Task: estimate the r²SCAN+U+rVV10 result for C12H18MnO14S2 in P-1, No. 2.
Answer: electrons per atom (filled shells, O 2p) 4.9, band centre from the valence band top (filled shells, O 2p) -4.80 eV, electrons per atom (filled shells, S 3p) 3.7 and band centre from the valence band top (filled shells, S 3p) -4.09 eV

Q: What does r²SCAN+rVV10 give for Ca2ZnSbP in P21/m?
A: The electrons per atom (filled shells, P 3p) is 4.9 and the band centre from the valence band top (filled shells, P 3p) is -2.16 eV.

Q: What does r²SCAN give for Ca3Cu2Ge4 in C2/m, No. 12?
A: The electrons per atom (filled shells, Cu 3d) is 9.7, the band centre from the Fermi level (filled shells, Cu 3d) is -3.26 eV, the electrons per atom (filled shells, Ge 4s) is 1.6, the band centre from the Fermi level (filled shells, Ge 4s) is -8.53 eV, the electrons per atom (filled shells, Ge 4p) is 3.5 and the band centre from the Fermi level (filled shells, Ge 4p) is -2.59 eV.

Task: estimate the r²SCAN+rVV10 result for C6H6AgLiN4 in P2_1/c, No. 14.
Answer: electrons per atom (filled shells, H 1s) 0.6 and band centre from the valence band top (filled shells, H 1s) -5.69 eV

Task: estimate the r²SCAN result for terbium oxytelluride (Tb2O2Te) in I4/mmm, No. 139.
Answer: electrons per atom (filled shells, Te 5p) 4.7 and band centre from the valence band top (filled shells, Te 5p) -1.98 eV

Task: estimate the r²SCAN+rVV10 result for Ba2Au3GaSb4 in P-4m2, No. 115.
Answer: electrons per atom (filled shells, Ba 5p) 6.0, band centre from the Fermi level (filled shells, Ba 5p) -14.15 eV, electrons per atom (filled shells, Au 5d) 9.7, band centre from the Fermi level (filled shells, Au 5d) -5.01 eV, electrons per atom (filled shells, Ga 4s) 1.5 and band centre from the Fermi level (filled shells, Ga 4s) -5.93 eV

Q: What does r²SCAN give for Ba3Al2HfO8 in P-3m1?
A: The electrons per atom (filled shells, O 2p) is 5.2 and the band centre from the valence band top (filled shells, O 2p) is -2.25 eV.

Task: estimate the r²SCAN result for Sc14HfTi in Amm2, No. 38.
Answer: electrons per atom (filled shells, Sc 3d) 1.9, band centre from the Fermi level (filled shells, Sc 3d) -0.93 eV, electrons per atom (filled shells, Hf 5d) 3.2, band centre from the Fermi level (filled shells, Hf 5d) -0.99 eV, electrons per atom (filled shells, Ti 3d) 2.8 and band centre from the Fermi level (filled shells, Ti 3d) -0.77 eV

Q: What does r²SCAN give for YAu6In in C2/m, No. 12?
A: The electrons per atom (filled shells, In 5p) is 2.5 and the band centre from the Fermi level (filled shells, In 5p) is -4.01 eV.

Q: What does r²SCAN give for Y2MgCu4Ga3 in P-4m2, No. 115?
A: The electrons per atom (filled shells, Y 4d) is 2.1, the band centre from the Fermi level (filled shells, Y 4d) is -2.13 eV, the electrons per atom (filled shells, Cu 3d) is 9.7, the band centre from the Fermi level (filled shells, Cu 3d) is -3.31 eV, the electrons per atom (filled shells, Ga 4s) is 1.3 and the band centre from the Fermi level (filled shells, Ga 4s) is -6.63 eV.

Task: estimate the r²SCAN result for Ca3Au3Sn in C2/m, No. 12.
Answer: electrons per atom (filled shells, Au 5d) 9.8, band centre from the Fermi level (filled shells, Au 5d) -4.75 eV, electrons per atom (filled shells, Sn 5s) 1.7, band centre from the Fermi level (filled shells, Sn 5s) -7.32 eV, electrons per atom (filled shells, Sn 5p) 3.6 and band centre from the Fermi level (filled shells, Sn 5p) -2.56 eV

Task: estimate the r²SCAN+rVV10 result for Ba3Pd4Bi4 in Immm, No. 71.
Answer: electrons per atom (filled shells, Ba 5p) 6.0, band centre from the Fermi level (filled shells, Ba 5p) -13.66 eV, electrons per atom (filled shells, Pd 4d) 9.5, band centre from the Fermi level (filled shells, Pd 4d) -2.73 eV, electrons per atom (filled shells, Bi 6s) 1.8 and band centre from the Fermi level (filled shells, Bi 6s) -10.98 eV

Q: What does r²SCAN give for YSc5Al4 in P4/mmm, No. 123?
A: The electrons per atom (filled shells, Y 4d) is 2.2, the band centre from the Fermi level (filled shells, Y 4d) is -0.96 eV, the electrons per atom (filled shells, Sc 3d) is 1.9, the band centre from the Fermi level (filled shells, Sc 3d) is -1.65 eV, the electrons per atom (filled shells, Al 3p) is 2.4 and the band centre from the Fermi level (filled shells, Al 3p) is -2.64 eV.

Q: What does r²SCAN give for FrSeO2F in P21/m?
A: The electrons per atom (filled shells, Se 4p) is 2.1, the band centre from the valence band top (filled shells, Se 4p) is -4.30 eV, the electrons per atom (filled shells, O 2p) is 4.9, the band centre from the valence band top (filled shells, O 2p) is -1.84 eV, the electrons per atom (filled shells, F 2p) is 5.6 and the band centre from the valence band top (filled shells, F 2p) is -3.52 eV.

Q: What does r²SCAN+rVV10 give for C16H10AgF6N4O2Sb in P-1, No. 2?
A: The electrons per atom (filled shells, Ag 4d) is 9.8, the band centre from the valence band top (filled shells, Ag 4d) is -1.05 eV, the electrons per atom (filled shells, Sb 5s) is 0.6, the band centre from the valence band top (filled shells, Sb 5s) is -9.66 eV, the electrons per atom (filled shells, Sb 5p) is 0.8 and the band centre from the valence band top (filled shells, Sb 5p) is -6.53 eV.

Task: estimate the r²SCAN result for RbPtF6 in P-1, No. 2.
Answer: electrons per atom (filled shells, Rb 4p) 6.0, band centre from the valence band top (filled shells, Rb 4p) -7.52 eV, electrons per atom (filled shells, Pt 5d) 7.0, band centre from the valence band top (filled shells, Pt 5d) -4.42 eV, electrons per atom (filled shells, F 2p) 5.5 and band centre from the valence band top (filled shells, F 2p) -3.15 eV

Q: What does r²SCAN give for Mn3Pd12Ga in P4/mmm, No. 123?
A: The electrons per atom (filled shells, Mn 3d) is 5.4, the band centre from the Fermi level (filled shells, Mn 3d) is -2.89 eV, the electrons per atom (filled shells, Pd 4d) is 9.3, the band centre from the Fermi level (filled shells, Pd 4d) is -2.71 eV, the electrons per atom (filled shells, Ga 4s) is 1.2 and the band centre from the Fermi level (filled shells, Ga 4s) is -6.48 eV.

Task: estimate the r²SCAN result for Co5Zn in P-62m, No. 189.
Answer: electrons per atom (filled shells, Co 3d) 7.8, band centre from the Fermi level (filled shells, Co 3d) -2.72 eV, electrons per atom (filled shells, Zn 3d) 9.9 and band centre from the Fermi level (filled shells, Zn 3d) -7.75 eV

Task: estimate the r²SCAN+rVV10 result for Ba6P3Br2Cl in P-3m1, No. 164.
Answer: electrons per atom (filled shells, Ba 5p) 6.0, band centre from the valence band top (filled shells, Ba 5p) -12.74 eV, electrons per atom (filled shells, P 3p) 5.0, band centre from the valence band top (filled shells, P 3p) -0.32 eV, electrons per atom (filled shells, Br 4p) 5.8 and band centre from the valence band top (filled shells, Br 4p) -4.11 eV

Q: What does r²SCAN give for BiVSe2 in C2, No. 5?
A: The electrons per atom (filled shells, Se 4p) is 4.6 and the band centre from the Fermi level (filled shells, Se 4p) is -3.28 eV.

Q: What does r²SCAN give for BaAu2O4 in I4_1/a, No. 88?
A: The electrons per atom (filled shells, Ba 5p) is 5.9, the band centre from the valence band top (filled shells, Ba 5p) is -10.80 eV, the electrons per atom (filled shells, Au 5d) is 8.8, the band centre from the valence band top (filled shells, Au 5d) is -3.97 eV, the electrons per atom (filled shells, O 2p) is 5.0 and the band centre from the valence band top (filled shells, O 2p) is -2.91 eV.

Task: estimate the r²SCAN result for BaSrLaNbO6 in P222, No. 16.
Answer: electrons per atom (filled shells, Nb 4d) 2.5, band centre from the valence band top (filled shells, Nb 4d) -3.05 eV, electrons per atom (filled shells, O 2p) 5.0 and band centre from the valence band top (filled shells, O 2p) -1.48 eV

Task: estimate the r²SCAN+rVV10 result for K3AtBr2 in P-3m1, No. 164.
Answer: electrons per atom (filled shells, K 3p) 6.0, band centre from the valence band top (filled shells, K 3p) -12.78 eV, electrons per atom (filled shells, At 6p) 5.7, band centre from the valence band top (filled shells, At 6p) -0.73 eV, electrons per atom (filled shells, Br 4p) 5.8 and band centre from the valence band top (filled shells, Br 4p) -1.82 eV

Task: estimate the r²SCAN result for TiMo2Ga2 in P4/mbm.
Answer: electrons per atom (filled shells, Ga 4p) 2.3 and band centre from the Fermi level (filled shells, Ga 4p) -3.45 eV

Q: What does r²SCAN give for YPd6Cu in P4/mmm, No. 123?
A: The electrons per atom (filled shells, Y 4d) is 1.9, the band centre from the Fermi level (filled shells, Y 4d) is -2.87 eV, the electrons per atom (filled shells, Pd 4d) is 9.3, the band centre from the Fermi level (filled shells, Pd 4d) is -2.55 eV, the electrons per atom (filled shells, Cu 3d) is 9.8 and the band centre from the Fermi level (filled shells, Cu 3d) is -1.97 eV.

Task: estimate the r²SCAN+rVV10 result for NiC6N2H4Br2 in Pmc2_1, No. 26.
Answer: electrons per atom (filled shells, H 1s) 0.6, band centre from the valence band top (filled shells, H 1s) -6.53 eV, electrons per atom (filled shells, Br 4p) 5.6 and band centre from the valence band top (filled shells, Br 4p) -1.76 eV

Q: What does r²SCAN give for NbPd9Ga2 in P4/mmm?
A: The electrons per atom (filled shells, Nb 4d) is 3.9, the band centre from the Fermi level (filled shells, Nb 4d) is -3.31 eV, the electrons per atom (filled shells, Pd 4d) is 9.3, the band centre from the Fermi level (filled shells, Pd 4d) is -2.94 eV, the electrons per atom (filled shells, Ga 4s) is 1.2 and the band centre from the Fermi level (filled shells, Ga 4s) is -6.33 eV.

Task: estimate the r²SCAN result for La2NiS in Cmcm, No. 63.
Answer: electrons per atom (filled shells, La 5d) 2.2, band centre from the Fermi level (filled shells, La 5d) -2.44 eV, electrons per atom (filled shells, La 4f) 0.2, band centre from the Fermi level (filled shells, La 4f) -2.08 eV, electrons per atom (filled shells, Ni 3d) 8.9 and band centre from the Fermi level (filled shells, Ni 3d) -1.74 eV

Q: What does r²SCAN+rVV10 give for C15H20O2 in Cc?
A: The electrons per atom (filled shells, C 2p) is 2.9, the band centre from the valence band top (filled shells, C 2p) is -4.48 eV, the electrons per atom (filled shells, H 1s) is 0.7, the band centre from the valence band top (filled shells, H 1s) is -4.68 eV, the electrons per atom (filled shells, O 2p) is 4.6 and the band centre from the valence band top (filled shells, O 2p) is -3.45 eV.

Q: What does r²SCAN give for Ni6SnSb in Pmm2, No. 25?
A: The electrons per atom (filled shells, Sb 5s) is 1.6, the band centre from the Fermi level (filled shells, Sb 5s) is -11.16 eV, the electrons per atom (filled shells, Sb 5p) is 3.6 and the band centre from the Fermi level (filled shells, Sb 5p) is -5.28 eV.

Q: What does r²SCAN give for BaPr2ZnS5 in I4/mcm?
A: The electrons per atom (filled shells, Ba 5p) is 6.0, the band centre from the valence band top (filled shells, Ba 5p) is -12.43 eV, the electrons per atom (filled shells, Pr 5d) is 1.8, the electrons per atom (filled shells, Zn 3d) is 10, the band centre from the valence band top (filled shells, Zn 3d) is -6.52 eV and the electrons per atom (filled shells, S 3p) is 5.0.

Task: estimate the r²SCAN result for Gd2Mo3O12 in Pba2.
Answer: electrons per atom (filled shells, Gd 5d) 1.1, band centre from the valence band top (filled shells, Gd 5d) -2.70 eV, electrons per atom (filled shells, Gd 4f) 7.0, band centre from the valence band top (filled shells, Gd 4f) -2.02 eV, electrons per atom (filled shells, Mo 4d) 3.4 and band centre from the valence band top (filled shells, Mo 4d) -3.55 eV